Within DFT-PBEsol, a Co-for-Mn substitution (Co_Mn) in F5MnRb2 [P4/mmm] (1 out of 4) (remark: doubtful: the moment doesn't fit the electron count, so bands are partly filled on this k-mesh) is found to have a net spin moment of the cell of 0.710 μB and a largest spin moment on one atom of 3.258 μB.

Within DFT-r2SCAN, Ba4Bi3SbZn2 [Cm] is found to have an energy of mixing from Ba2ZnBi2 and Ba2ZnSb2 in the Cmc21 structure of 0.347 meV/atom.

Within rVV10, In substituting for Sn (site 1 of 2) in ZrSn3Se8 [P2/m] (1 in 9) is found to have a substitution energy of 0.16 eV.

Within PET-MAD-S 1.6 (machine-learned potential), ordered Sc0.1In0.3Ga0.2Al0.4N [C2] is found to have a bulk modulus of 176 GPa.

Experimentally, Si2Ti (Fddd) has a work function of 4 eV (approximate mid-value of reported values). Within DFT-r2SCAN, the (0001) hexagonal C40 Si2Ti surface (slab thickness = 8.7 Å) is found to have a work function of 3.84 eV.

Within DFT-HSE06, the (100) surface of RbIO2F2 [Pca21] (12.7 Å film) is found to have an electron affinity of 1.38 eV.

A Bi-for-Hf substitution (Bi_Hf) in tetragonal HfO3Sr (1 out of 8) was studied in DFT-HSE06 (remark: doubtful: it includes the strain energy of another functional's geometry), where its substitution energy equals 9.59 eV.

Within DFT-HSE06, AgCuIn2Se2Te2 [C2] is found to have a theoretical smallest direct gap of 0.822 eV.

Within DFT-PBEsol, a Ge-for-Ti substitution (Ge_Ti) in alpha2-AlTi3 (1 out of 18) is found to have a substitution energy of -0.52 eV.

Within DFT-r2SCAN, a Na-for-Pt substitution (Na_Pt) in half-Heusler GePtTi (1 out of 8) is found to have a substitution energy of 6.82 eV.

A Ga-for-Si substitution (Ga_Si) (5-fold site) in ordered LaPt2Sn0.5Si1.5 [C222] (1 out of 9) was studied in DFT-r2SCAN, where its substitution energy equals 0.10 eV.

the (11-20) In2Mg2SrZn2 surface [R-3m] (slab thickness = 9.2 Å) was studied in DFT-PBEsol, where its work function equals 3.77 eV.

A Ge-for-As substitution (Ge_As) in AsLiSn [R-3m] (25% Ge substitution) was studied in DFT-r2SCAN, where its lattice constant a equals 4.181 Å, its lattice constant c equals 26.29 Å, its mean distance from the doped site to its 7 nearest neighbours equals 2.669 Å and its change in volume per atom equals -0.518 %.

Within DFT-HSE06, the (100) trirutile-type NiO6Sb2 surface (slab thickness = 9.3 Å) is found to have a largest spin moment on one atom of 1.757 μB.

Pd2SiY [P6_3/mmc] was studied in r2SCAN+SOC, where its density of states within about 0.4 eV of the Fermi level equals 0.470 states/eV per atom.

Within DFT-HSE06, the (110) PdY3Zn2 surface [P4/mmm] (slab thickness = 5.0 Å) is found to have a theoretical band gap of 0.00 eV.

O4TiV [I4_1md] was studied in PBEsol+DMFT, where its largest lasting moment of a d shell in the paramagnet equals 0.775 μB, its largest instantaneous moment of a d shell equals 1.573 μB and its mass enhancement of the quasiparticles equals 2.293.

Within HSEsol, Sn substituting for Si in LaMo2Si2C [P4/mmm] (1 in 8) is found to have a density of states within about 0.4 eV of the Fermi level of 0.348 states/eV per atom.

Within PBEsol+DMFT, the (001) surface of ZrCoGe [P4/nmm] (12.8 Å film) is found to have a largest lasting moment of a d shell in the paramagnet of 0.310 μB, a largest instantaneous moment of a d shell of 1.436 μB and a mass enhancement of the quasiparticles of 1.442.

Within DFT-PBEsol, a neutral Au vacancy in Sr2IrAuIn4 [Amm2] (32-atom cell) is found to have a density of states within about 0.4 eV of the Fermi level of 0.496 states/eV per atom.

The neutral Y self-interstitial (Y_i) in Pd4Si3Y2Zn [P-4m2] (simulation box of 30 atoms) was studied in DFT-PBEsol, where its density of states within about 0.4 eV of the Fermi level equals 0.452 states/eV per atom.

Within DFT-r2SCAN, the neutral Rh vacancy (V_Rh) in Cu2PtRh [P4/mmm] (simulation box of 32 atoms) is found to have a density of states within about 0.4 eV of the Fermi level of 1.266 states/eV per atom.

Within r2SCAN+D3(BJ)-ATM, the (010) LuO4Y surface [Cm] (slab thickness = 5.4 Å) is found to have a surface energy of 1.72 J/m².

Within DFT-r2SCAN, a neutral interstitial H atom (H_i) in BRh2RuSc [P4/mmm] (30-atom supercell, referenced to the pure elements) is found to have a defect formation energy of -0.48 eV.